Relaxed structures from a DFT study of the reaction TaCl5 → TaCl4* + Cl* (dissociative adsorption) on bare Co(0001)

They can include metastable forms and reference structures, such as a clean host or a free molecule. Learned potentials proposed many of the starting structures, and made any amorphous part.

A slab (Cl5Co64Ta, net moment 114.2 μB), relaxed in r2SCAN+rVV10 with the first 32 atoms held:
70
Lattice="9.8533 0 0 -4.9267 8.5332 0 0 0 22.5" pbc="T T F"
Co 0 1.422 6
Co 2.463 1.422 6
Co 4.927 1.422 6
Co 7.39 1.422 6
Co -1.232 3.555 6
Co 1.232 3.555 6
Co 3.695 3.555 6
Co 6.158 3.555 6
Co -2.463 5.689 6
Co 0 5.689 6
Co 2.463 5.689 6
Co 4.927 5.689 6
Co -3.695 7.822 6
Co -1.232 7.822 6
Co 1.232 7.822 6
Co 3.695 7.822 6
Co 1.232 0.711 8.001
Co 3.695 0.711 8.001
Co 6.158 0.711 8.001
Co 8.622 0.711 8.001
Co 0 2.844 8.001
Co 2.463 2.844 8.001
Co 4.927 2.844 8.001
Co 7.39 2.844 8.001
Co -1.232 4.978 8.001
Co 1.232 4.978 8.001
Co 3.695 4.978 8.001
Co 6.158 4.978 8.001
Co -2.463 7.111 8.001
Co 0 7.111 8.001
Co 2.463 7.111 8.001
Co 4.927 7.111 8.001
Co -0.04 1.446 10.033
Co 6.148 3.562 10.036
Co -0.006 5.689 10.042
Co 2.459 5.692 10.041
Co 1.229 7.828 10.042
Co 2.497 1.434 10.059
Co 4.919 1.42 10.078
Co 7.386 1.417 10.065
Co 1.231 3.541 10.089
Co -1.229 3.562 10.065
Co 3.679 3.56 10.069
Co -2.466 5.697 10.078
Co 4.915 5.701 10.07
Co -3.688 7.788 10.06
Co -1.26 7.838 10.092
Co 3.708 7.831 10.089
Co 1.228 0.713 11.854
Co 0.002 7.109 11.946
Co 6.167 0.714 11.964
Co 7.391 2.844 11.959
Co 4.918 2.868 11.97
Co -1.228 4.97 11.964
Co 1.228 5.004 11.959
Co 3.688 4.983 11.965
Co 6.133 4.974 11.97
Co 2.438 7.101 11.959
Co 3.714 0.718 12.113
Co 8.632 0.713 12.055
Co 0.004 2.834 12.055
Co 2.44 2.851 12.077
Co -2.461 7.09 12.113
Co 4.909 7.127 12.078
Ta 1.865 0.344 14.153
Cl 1.225 2.825 14.157
Cl 4.322 8.195 14.156
Cl 4.169 0.983 14.421
Cl -2.468 6.561 14.421
Cl 1.498 0.553 16.473

A slab (Cl5Co64Ta, net moment 114.1 μB), relaxed in r2SCAN+rVV10 with the first 32 atoms held:
70
Lattice="9.8533 0 0 -4.9267 8.5332 0 0 0 22.5" pbc="T T F"
Co 0 1.422 6
Co 2.463 1.422 6
Co 4.927 1.422 6
Co 7.39 1.422 6
Co -1.232 3.555 6
Co 1.232 3.555 6
Co 3.695 3.555 6
Co 6.158 3.555 6
Co -2.463 5.689 6
Co 0 5.689 6
Co 2.463 5.689 6
Co 4.927 5.689 6
Co -3.695 7.822 6
Co -1.232 7.822 6
Co 1.232 7.822 6
Co 3.695 7.822 6
Co 1.232 0.711 8.001
Co 3.695 0.711 8.001
Co 6.158 0.711 8.001
Co 8.622 0.711 8.001
Co 0 2.844 8.001
Co 2.463 2.844 8.001
Co 4.927 2.844 8.001
Co 7.39 2.844 8.001
Co -1.232 4.978 8.001
Co 1.232 4.978 8.001
Co 3.695 4.978 8.001
Co 6.158 4.978 8.001
Co -2.463 7.111 8.001
Co 0 7.111 8.001
Co 2.463 7.111 8.001
Co 4.927 7.111 8.001
Co -1.237 3.565 10.046
Co 6.157 3.553 10.038
Co -0.007 5.697 10.038
Co 1.225 7.822 10.044
Co -0.013 1.407 10.078
Co 2.473 1.435 10.06
Co 4.921 1.421 10.051
Co 7.4 1.414 10.078
Co 1.234 3.548 10.051
Co 3.687 3.565 10.072
Co -2.471 5.712 10.068
Co 2.466 5.693 10.057
Co 4.918 5.687 10.054
Co -3.7 7.82 10.099
Co -1.262 7.833 10.087
Co 3.695 7.849 10.086
Co 1.212 4.981 11.948
Co 6.16 4.959 11.939
Co 1.234 0.72 12.024
Co 3.714 0.727 12.01
Co 6.147 0.703 11.957
Co 7.383 2.85 11.962
Co -0.009 2.874 11.951
Co 2.45 2.89 12.027
Co 4.931 2.853 11.959
Co -1.221 4.977 11.961
Co 3.668 4.977 12.021
Co -0.005 7.121 11.956
Co 2.434 7.11 11.971
Co 8.627 0.743 12.116
Co -2.464 7.075 12.094
Co 4.873 7.082 12.054
Cl 2.319 1.533 14.075
Cl 4.11 6.233 14.223
Ta -4.299 8.209 14.208
Cl 8.571 1.162 14.428
Cl -2.368 6.72 14.394
Cl -4.202 8.305 16.563

A slab (Cl5Co64Ta, net moment 114.1 μB), relaxed in r2SCAN+rVV10 with the first 32 atoms held:
70
Lattice="9.8533 0 0 -4.9267 8.5332 0 0 0 22.5" pbc="T T F"
Co 0 1.422 6
Co 2.463 1.422 6
Co 4.927 1.422 6
Co 7.39 1.422 6
Co -1.232 3.555 6
Co 1.232 3.555 6
Co 3.695 3.555 6
Co 6.158 3.555 6
Co -2.463 5.689 6
Co 0 5.689 6
Co 2.463 5.689 6
Co 4.927 5.689 6
Co -3.695 7.822 6
Co -1.232 7.822 6
Co 1.232 7.822 6
Co 3.695 7.822 6
Co 1.232 0.711 8.001
Co 3.695 0.711 8.001
Co 6.158 0.711 8.001
Co 8.622 0.711 8.001
Co 0 2.844 8.001
Co 2.463 2.844 8.001
Co 4.927 2.844 8.001
Co 7.39 2.844 8.001
Co -1.232 4.978 8.001
Co 1.232 4.978 8.001
Co 3.695 4.978 8.001
Co 6.158 4.978 8.001
Co -2.463 7.111 8.001
Co 0 7.111 8.001
Co 2.463 7.111 8.001
Co 4.927 7.111 8.001
Co 7.385 1.419 10.036
Co 1.224 3.56 10.043
Co 3.693 3.558 10.043
Co -2.468 5.653 10.032
Co 2.457 5.691 10.039
Co 0.002 1.426 10.077
Co 2.459 1.399 10.092
Co 4.917 1.427 10.078
Co -1.229 3.563 10.065
Co 6.146 3.564 10.066
Co -0.018 5.704 10.09
Co 4.935 5.705 10.09
Co 1.222 7.816 10.069
Co 3.694 7.814 10.067
Co -3.73 7.855 10.061
Co -1.211 7.854 10.058
Co 2.459 2.855 11.947
Co -2.468 7.115 11.852
Co 6.17 0.698 11.971
Co 8.603 0.698 11.965
Co -0.01 2.857 11.964
Co 4.927 2.861 11.967
Co 7.387 2.854 11.96
Co 1.249 4.968 11.959
Co 3.668 4.968 11.956
Co 2.462 7.11 11.962
Co 1.215 0.732 12.116
Co 3.709 0.731 12.11
Co -1.244 4.992 12.052
Co 6.16 4.994 12.053
Co -0.01 7.096 12.075
Co 4.929 7.093 12.087
Cl -0.627 6.045 14.148
Cl 5.591 6.068 14.165
Ta -2.441 7.864 14.151
Cl 0.781 1.001 14.426
Cl 4.207 0.998 14.408
Cl -2.417 7.457 16.473

A slab (Cl5Co64Ta, net moment 114.2 μB), relaxed in r2SCAN+rVV10 with the first 32 atoms held:
70
Lattice="9.8533 0 0 -4.9267 8.5332 0 0 0 22.5" pbc="T T F"
Co 0 1.422 6
Co 2.463 1.422 6
Co 4.927 1.422 6
Co 7.39 1.422 6
Co -1.232 3.556 6
Co 1.232 3.556 6
Co 3.695 3.556 6
Co 6.158 3.556 6
Co -2.463 5.689 6
Co 0 5.689 6
Co 2.463 5.689 6
Co 4.927 5.689 6
Co -3.695 7.822 6
Co -1.232 7.822 6
Co 1.232 7.822 6
Co 3.695 7.822 6
Co 1.232 0.711 8.001
Co 3.695 0.711 8.001
Co 6.158 0.711 8.001
Co 8.622 0.711 8.001
Co 0 2.844 8.001
Co 2.463 2.844 8.001
Co 4.927 2.844 8.001
Co 7.39 2.844 8.001
Co -1.232 4.978 8.001
Co 1.232 4.978 8.001
Co 3.695 4.978 8.001
Co 6.158 4.978 8.001
Co -2.463 7.111 8.001
Co 0 7.111 8.001
Co 2.463 7.111 8.001
Co 4.927 7.111 8.001
Co 4.916 1.428 10.036
Co -1.238 3.555 10.042
Co 1.227 3.558 10.04
Co -0.003 5.694 10.042
Co 3.655 7.845 10.033
Co -0.001 1.407 10.089
Co 2.447 1.427 10.068
Co 7.392 1.429 10.065
Co 3.683 3.567 10.069
Co 6.156 3.564 10.078
Co -2.491 5.705 10.093
Co 2.476 5.697 10.089
Co 4.933 5.654 10.059
Co -3.661 7.834 10.059
Co -1.24 7.82 10.078
Co 1.227 7.817 10.065
Co -1.229 4.976 11.946
Co 4.924 7.112 11.853
Co 3.685 0.734 11.969
Co 6.159 0.711 11.959
Co 2.455 2.848 11.964
Co 4.902 2.841 11.97
Co 7.393 2.836 11.965
Co -0.004 2.871 11.958
Co 1.207 4.967 11.959
Co 0.008 7.113 11.964
Co 1.209 0.718 12.077
Co 8.625 0.701 12.054
Co 3.678 4.993 12.077
Co 6.161 4.958 12.114
Co -2.444 7.118 12.115
Co 2.474 7.113 12.053
Cl -0.011 0.685 14.157
Cl 3.091 6.06 14.156
Ta 5.565 6.738 14.153
Cl 6.156 4.42 14.418
Cl -1.986 7.383 14.422
Cl 5.204 6.944 16.473

A slab (Cl5Co64Ta, net moment 114.5 μB), relaxed in r2SCAN+rVV10 with the first 32 atoms held:
70
Lattice="9.8533 0 0 -4.9267 8.5332 0 0 0 22.5" pbc="T T F"
Co 0 1.422 6
Co 2.463 1.422 6
Co 4.927 1.422 6
Co 7.39 1.422 6
Co -1.232 3.555 6
Co 1.232 3.555 6
Co 3.695 3.555 6
Co 6.158 3.555 6
Co -2.463 5.689 6
Co 0 5.689 6
Co 2.463 5.689 6
Co 4.927 5.689 6
Co -3.695 7.822 6
Co -1.232 7.822 6
Co 1.232 7.822 6
Co 3.695 7.822 6
Co 1.232 0.711 8.001
Co 3.695 0.711 8.001
Co 6.158 0.711 8.001
Co 8.622 0.711 8.001
Co 0 2.844 8.001
Co 2.463 2.844 8.001
Co 4.927 2.844 8.001
Co 7.39 2.844 8.001
Co -1.232 4.978 8.001
Co 1.232 4.978 8.001
Co 3.695 4.978 8.001
Co 6.158 4.978 8.001
Co -2.463 7.111 8.001
Co 0 7.111 8.001
Co 2.463 7.111 8.001
Co 4.927 7.111 8.001
Co 3.692 3.557 10.043
Co 6.151 3.56 10.046
Co -1.259 7.83 10.034
Co -0.003 1.417 10.051
Co 2.453 1.421 10.074
Co 4.92 1.414 10.052
Co 7.386 1.427 10.051
Co -1.245 3.575 10.071
Co 1.233 3.557 10.061
Co -2.451 5.697 10.094
Co -0.008 5.662 10.076
Co 2.444 5.713 10.084
Co 4.929 5.698 10.052
Co -3.706 7.825 10.09
Co 1.252 7.819 10.051
Co 3.688 7.811 10.092
Co -0.018 2.841 11.947
Co -0.015 7.124 11.925
Co 3.719 0.713 11.982
Co 6.141 0.718 11.98
Co 8.6 0.736 11.959
Co 1.221 0.753 12.038
Co 2.482 2.833 11.977
Co 4.921 2.84 11.963
Co 7.375 2.838 11.968
Co 1.255 4.938 12.031
Co 3.705 4.971 11.95
Co 6.147 4.954 11.957
Co -2.424 7.116 12.04
Co 4.909 7.081 12.028
Co -1.258 4.967 12.12
Co 2.454 7.137 12.106
Cl -3.749 7.854 13.862
Ta 0.406 6.538 14.113
Cl 1.626 4.398 14.324
Cl -1.489 5.117 14.537
Cl 2.591 7.473 14.492
Cl -0.522 8.259 15.333

A slab (Cl5Co64Ta, net moment 114.4 μB), relaxed in r2SCAN+rVV10 with the first 32 atoms held:
70
Lattice="9.8533 0 0 -4.9267 8.5332 0 0 0 22.5" pbc="T T F"
Co 0 1.422 6
Co 2.463 1.422 6
Co 4.927 1.422 6
Co 7.39 1.422 6
Co -1.232 3.555 6
Co 1.232 3.555 6
Co 3.695 3.555 6
Co 6.158 3.555 6
Co -2.463 5.689 6
Co 0 5.689 6
Co 2.463 5.689 6
Co 4.927 5.689 6
Co -3.695 7.822 6
Co -1.232 7.822 6
Co 1.232 7.822 6
Co 3.695 7.822 6
Co 1.232 0.711 8.001
Co 3.695 0.711 8.001
Co 6.158 0.711 8.001
Co 8.622 0.711 8.001
Co 0 2.844 8.001
Co 2.463 2.844 8.001
Co 4.927 2.844 8.001
Co 7.39 2.844 8.001
Co -1.232 4.978 8.001
Co 1.232 4.978 8.001
Co 3.695 4.978 8.001
Co 6.158 4.978 8.001
Co -2.463 7.111 8.001
Co 0 7.111 8.001
Co 2.463 7.111 8.001
Co 4.927 7.111 8.001
Co 1.226 3.557 10.036
Co 4.911 5.699 10.016
Co 1.223 7.826 10.038
Co 0.001 1.42 10.051
Co 2.453 1.421 10.077
Co 4.906 1.436 10.077
Co 7.387 1.43 10.058
Co 6.153 3.533 10.072
Co -1.258 3.578 10.086
Co 3.709 3.558 10.071
Co -2.437 5.698 10.06
Co -0.018 5.68 10.08
Co 2.455 5.688 10.056
Co -3.699 7.818 10.088
Co -1.24 7.83 10.082
Co 3.689 7.83 10.056
Co 0.003 2.848 11.945
Co 2.451 2.879 11.944
Co 6.145 5.009 11.919
Co 1.214 0.715 12.037
Co 3.691 0.701 12.025
Co 6.142 0.705 11.955
Co 8.638 0.7 11.967
Co 7.4 2.803 12.042
Co 1.237 4.974 11.968
Co 3.705 4.997 11.977
Co 0.026 7.107 11.959
Co 2.458 7.112 11.969
Co 4.899 7.084 11.981
Co 4.894 2.847 12.088
Co -1.235 5.006 12.121
Co -2.487 7.13 12.057
Cl 2.47 0.11 13.892
Ta 6.486 4.413 14.11
Cl 7.588 2.228 14.352
Cl 4.491 3.095 14.463
Cl -1.149 5.25 14.536
Cl 5.536 6.102 15.357

A slab (Cl5Co64Ta, net moment 114.5 μB), relaxed in r2SCAN+rVV10 with the first 32 atoms held:
70
Lattice="9.8533 0 0 -4.9267 8.5332 0 0 0 22.5" pbc="T T F"
Co 0 1.422 6
Co 2.463 1.422 6
Co 4.927 1.422 6
Co 7.39 1.422 6
Co -1.232 3.555 6
Co 1.232 3.555 6
Co 3.695 3.555 6
Co 6.158 3.555 6
Co -2.463 5.689 6
Co 0 5.689 6
Co 2.463 5.689 6
Co 4.927 5.689 6
Co -3.695 7.822 6
Co -1.232 7.822 6
Co 1.232 7.822 6
Co 3.695 7.822 6
Co 1.232 0.711 8.001
Co 3.695 0.711 8.001
Co 6.158 0.711 8.001
Co 8.622 0.711 8.001
Co 0 2.844 8.001
Co 2.463 2.844 8.001
Co 4.927 2.844 8.001
Co 7.39 2.844 8.001
Co -1.232 4.978 8.001
Co 1.232 4.978 8.001
Co 3.695 4.978 8.001
Co 6.158 4.978 8.001
Co -2.463 7.111 8.001
Co 0 7.111 8.001
Co 2.463 7.111 8.001
Co 4.927 7.111 8.001
Co 4.928 1.416 10.042
Co 7.378 1.42 10.043
Co 1.224 3.517 10.033
Co 6.154 3.564 10.049
Co -0.039 5.72 10.041
Co 2.484 5.731 10.023
Co -0.014 1.426 10.065
Co 2.468 1.427 10.066
Co -1.225 3.556 10.084
Co 3.68 3.557 10.052
Co -2.468 5.681 10.099
Co 4.936 5.69 10.081
Co -3.699 7.825 10.063
Co -1.237 7.82 10.082
Co 1.228 7.798 10.107
Co 3.687 7.816 10.086
Co 1.245 4.98 11.824
Co 4.924 2.845 11.95
Co 3.693 0.727 11.965
Co 6.153 0.712 11.97
Co 8.613 0.715 11.963
Co 1.223 0.752 11.958
Co 7.357 2.834 11.963
Co -1.212 4.945 12.028
Co 3.681 4.953 11.953
Co 6.144 4.965 12.044
Co -2.481 7.121 12.02
Co 4.945 7.129 12.022
Co -0.005 2.855 12.068
Co 2.459 2.864 12.05
Co -0.033 7.124 12.101
Co 2.489 7.104 12.124
Cl 6.172 6.365 13.885
Ta 1.13 5.267 14.039
Cl -0.861 3.837 14.286
Cl 2.864 6.828 14.536
Cl -0.335 7.097 14.534
Cl 2.426 3.511 14.894

A slab (Cl5Co64Ta, net moment 114.5 μB), relaxed in r2SCAN+rVV10 with the first 32 atoms held:
70
Lattice="9.8533 0 0 -4.9267 8.5332 0 0 0 22.5" pbc="T T F"
Co 0 1.422 6
Co 2.463 1.422 6
Co 4.927 1.422 6
Co 7.39 1.422 6
Co -1.232 3.556 6
Co 1.232 3.556 6
Co 3.695 3.556 6
Co 6.158 3.556 6
Co -2.463 5.689 6
Co 0 5.689 6
Co 2.463 5.689 6
Co 4.927 5.689 6
Co -3.695 7.822 6
Co -1.232 7.822 6
Co 1.232 7.822 6
Co 3.695 7.822 6
Co 1.232 0.711 8.001
Co 3.695 0.711 8.001
Co 6.158 0.711 8.001
Co 8.622 0.711 8.001
Co 0 2.844 8.001
Co 2.463 2.844 8.001
Co 4.927 2.844 8.001
Co 7.39 2.844 8.001
Co -1.232 4.978 8.001
Co 1.232 4.978 8.001
Co 3.695 4.978 8.001
Co 6.158 4.978 8.001
Co -2.463 7.111 8.001
Co 0 7.111 8.001
Co 2.463 7.111 8.001
Co 4.927 7.111 8.001
Co -0.002 1.424 10.046
Co 7.389 1.424 10.045
Co 3.683 3.503 10.021
Co -1.233 3.556 10.045
Co 2.421 5.711 10.025
Co 4.966 5.726 10.022
Co 2.456 1.425 10.091
Co 4.922 1.419 10.074
Co 1.249 3.567 10.082
Co 6.145 3.564 10.079
Co -2.463 5.695 10.074
Co -0.007 5.694 10.08
Co -3.702 7.828 10.092
Co -1.239 7.826 10.072
Co 1.222 7.827 10.076
Co 3.694 7.803 10.08
Co 3.71 4.969 11.773
Co 1.195 0.732 11.966
Co 6.181 0.724 11.955
Co 8.618 0.7 11.964
Co 3.691 0.754 12.026
Co 4.944 2.848 12.038
Co 7.413 2.831 11.972
Co 0.01 2.856 11.965
Co -1.232 4.952 11.956
Co 6.163 4.961 12.039
Co -2.503 7.092 12.026
Co -0.003 7.114 12.029
Co 2.442 7.107 12.036
Co 2.462 2.853 12.103
Co 1.226 5.001 12.053
Co 4.917 7.108 12.105
Cl -1.303 7.861 13.877
Ta 3.718 4.953 13.981
Cl 5.827 3.75 14.282
Cl 1.658 6.119 14.374
Cl 2.612 2.942 14.629
Cl 4.879 6.93 14.635
